tetragonal Ba2Hf2O5S (I4/mmm, no. 139) (-2.25% strain along [110], no Poisson relaxation) was studied in PBE, where its average nearest-neighbor distance equals 2.301 angstrom, its shortest O nearest-neighbour distance equals 2.066 angstrom and its largest O–ligand distance in the first coordination shell equals 2.128 angstrom.
TiW2NbSi4 (Pmm2) was studied in PET-OMat-S (machine-learned potential), where its V/N equals 15.3 Å^3/atom.